Computed values

Q: What does r²SCAN give for SrCdHf2O6 [Pmn21]?
A: The incompressibility is 176 GPa.

Task: estimate the r²SCAN result for MnCo2Ru2B [P63/mmc].
Answer: incompressibility 221 GPa

Task: estimate the r2SCAN+rVV10 result for rhombohedral B3PS2 [R3m].
Answer: incompressibility 72 GPa

Q: What does r2SCAN+U give for FeIn2Al2O6N [P63mc]?
A: The incompressibility is 200 GPa.

Q: What does r²SCAN give for tetragonal Rh40Be19Si21 [I4/m]?
A: The incompressibility is 254 GPa.

Q: What does r2SCAN+rVV10 give for rhombohedral Sr3Mn2Sb2Te2 [R-3m]?
A: The incompressibility is 42 GPa.

Task: estimate the r²SCAN result for hexagonal BaAl(BO3)F2 [P-62c].
Answer: incompressibility 79 GPa

Q: What does r²SCAN give for orthorhombic Mn22GaB6 [Imm2]?
A: The incompressibility is 105 GPa.

Task: estimate the r²SCAN result for LiLuScTaO6 [Pc].
Answer: incompressibility 150 GPa

Task: estimate the r2SCAN+U result for monoclinic SrFeP2O7 [P2_1/c].
Answer: incompressibility 70 GPa

Q: What does r2SCAN+U give for rhombohedral ScWO3 [R-3]?
A: The incompressibility is 198 GPa.

Task: estimate the r²SCAN result for cubic TeO3 [Fd-3m].
Answer: incompressibility 127 GPa

Q: What does r²SCAN give for trigonal InGeRuO6 [P-31c]?
A: The incompressibility is 187 GPa.

Q: What does r²SCAN give for Mn2RhPd2 [Cmmm]?
A: The incompressibility is 155 GPa.

Task: estimate the r²SCAN result for AlSbO4 [Cmmm].
Answer: incompressibility 226 GPa

Task: estimate the r²SCAN result for TiP-type HfAs [P6_3/mmc].
Answer: incompressibility 135 GPa

Task: estimate the GGA-PBEsol result for orthorhombic Lu2FeCoC2 [Pmmm].
Answer: incompressibility 150 GPa

Q: What does r²SCAN give for trigonal TiNi [P31m]?
A: The incompressibility is 162 GPa.
When TiNi (B2, Pm-3m) is measured, the bulk modulus is 140 GPa.

Q: What does r²SCAN give for hexagonal Ni2SbTe [P-6m2]?
A: The incompressibility is 114 GPa.

Task: estimate the r2SCAN+U result for LiCuMgCrO4 [P2/m].
Answer: incompressibility 169 GPa

Q: What does r²SCAN give for hexagonal Ti4Mn2SiC5 [P6_3/mmc]?
A: The incompressibility is 227 GPa.

Q: What does r²SCAN give for Na4SnO4 [P-421c]?
A: The incompressibility is 51 GPa.

Task: estimate the r²SCAN result for monoclinic ordered CuFeTe0.5Se1.5 [C2].
Answer: incompressibility 66 GPa

Task: estimate the r²SCAN result for orthorhombic Ti3CrC4 [Cmmm].
Answer: incompressibility 261 GPa